First-principles data

- CrS in P63/mmc: BEEF-vdW (remark: not the ground state) magnetization M 1.85 μB per atom
- NaTbO₂ in I4₁/amd, no. 141, +0.5% biaxial strain parallel to (001): DFT (r2SCAN) magnetization M 1.50 μB per atom